Computed values

At the hybrid DFT (HSE06) level, calcium-site sodium in CaLa2Se4 (space group #10) (site fraction 1/4) (remark: doubtful: it includes the strain energy of another functional's geometry) shows a substitutional energy of 3.2 eV.
According to DFT (PBEsol), palladium-site cadmium in ScPd2Cu (space group #123) (site fraction 1/16) has a density of states N(E) averaged over approximately EF ± 0.4 eV of 0.498 states/eV per atom.
According to PET-OMAD-S (machine-learned potential), molybdenum-site tungsten in TiMoAlN (space group #186) (site fraction 1/8) has a substitutional energy of 0.4 eV.
According to DFT (r2SCAN), the AuCoO2(11-20) surface (space group #166) (d_slab = 4.3 Å) has a mean nearest-neighbour distance of 1.893 Å, a slab thickness between the outermost nuclei of 2.886 Å and a closest atom–atom distance of 1.832 Å.
According to DFT (PBEsol), the (010) surface of InGaS2 (space group P21/m) (11.0 Å film) has a calculated VBM–CBM gap of 1.1 eV.
According to hybrid DFT (HSE06), copper-site rhenium in stannite Cu2CdGeSe4 (space group #121) (site fraction 1/8) has a calculated widest DOS gap near the Fermi level EF of 0.523 eV and a calculated HOMO-LUMO energy gap ΔEHL of 0.000 eV. Experiment gives undoped Cu2CdGeSe4 (α, stannite type, I-42m) a band gap of 1.2 eV.
According to DFT (r2SCAN), LaN2 (space group #225) has a density of states N(E) averaged over approximately EF ± 0.2 eV of 1.393 states/eV per atom and a mean Fermi velocity ⟨vF⟩ of 3.020 10⁵ m/s.
At the DFT (r2SCAN) level, the Ni2AuCu8(001) surface (space group #12) (d_slab = 16.5 Å) shows a density of states N(E) averaged over approximately EF ± 0.2 eV of 0.447 states/eV per atom.
According to MACE-MPA-0+D3(BJ) (machine-learned potential), mercury-site aluminum (next to 1 S and 3 Se) in Cd4Hg2S5Se (space group #156) (site fraction 1/6) has a substitutional energy of -1.6 eV.
At the hybrid DFT (HSE06) level, zinc-site silver in LaPt2Zn3 (space group #191) (site fraction 1/18) (remark: doubtful) shows a substitutional energy of 0.6 eV.
At the hybrid DFT (HSE06) level, iron-site manganese (site 2 of 2) in 6H-BaFeO3 (space group #194) (site fraction 1/6) shows a density of states N(E) averaged over approximately EF ± 0.4 eV of 0.099 states/eV per atom, a spin polarization near the Fermi level of 93.73 %, a cell spin magnetic moment of 23 μB and a maximum site-projected spin moment of 4.074 μB.
According to DFT (r2SCAN), Mg2LaSnGe (space group #107) has an E_f of -0.6 eV per atom.
At the hybrid DFT (HSE06) level, the Zr2Al3(110) surface (space group #83) (d_slab = 14.0 Å) shows a calculated VBM–CBM gap of 0.0 eV.
At the DFT (PBEsol) level, a neutral iron vacancy in CaFeO2Cl (space group #12) (supercell size: 30 atoms) (remark: not the ground state; doubtful: the moment doesn't fit the electron count, so bands are partly filled on this k-mesh) shows a density of states N(E) averaged over approximately EF ± 0.4 eV of 0.335 states/eV per atom, a spin polarization near the Fermi level of -28.68 %, a cell spin magnetic moment of 18.91 μB and a maximum site-projected spin moment of 2.919 μB.
According to hybrid DFT (HSE06), the La3Y2(0001) surface (space group #166) (d_slab = 14.6 Å) has an E_vac − EF of 3.1 eV.
According to vdW-DF-cx, CaLa2Zn (space group Immm) (remark: doubtful: it includes the strain energy of another functional's geometry) has an E_f of -0.1 eV per atom.
According to DFT (r2SCAN), cesium-site strontium in Cs2NaInH6 (space group #225) (site fraction 1/8) has an a-axis length of 8.797 Å, a mean dopant–neighbour distance over the 12 closest atoms of 2.888 Å and a relative change in volume per atom of -1.928 %.
According to hybrid DFT (HSE06), the (110) surface of MnRuNiGa (space group F-43m) (4.1 Å film) has a total magnetic moment per atom of 1.1 μB/atom.
At the DFT (PBEsol) level, ordered Hf0.5Zr2.5In2 (space group #123) (remark: without LO-TO splitting) shows a highest phonon wavenumber at q = 0 (without LO–TO splitting) of 191 1/cm.
At the hybrid DFT (HSE06) level, YAlGeO5 (space group #55) shows an E_f of -2.9 eV per atom.
At the rSCAN level, antimony-site tellurium in ordered GaP0.75Sb0.25 (space group #38) (site fraction 1/4) (remark: doubtful: it includes the strain energy of another functional's geometry) shows a substitutional energy of 0.4 eV.
According to DFT (PBEsol), sulfur-site bromine in FeRh2S4 (space group #141) (site fraction 1/16) (remark: doubtful: the run may have ended in a false, metastable or unconverged electronic or spin state) has a spin polarization near the Fermi level of -8.67 %.
According to hybrid DFT (HSE06), the CrRu3(001) surface (space group #59) (d_slab = 9.2 Å) has a density of states N(E) averaged over approximately EF ± 0.2 eV of 0.682 states/eV per atom.
At the DFT (PBEsol) level, a (110)-oriented film of Zr8Sn (roughly 14 Å in thickness, a {100} face of the cubic parent, outermost zirconium substituted with titanium) shows a total magnetic moment per atom of 0.3 μB/atom.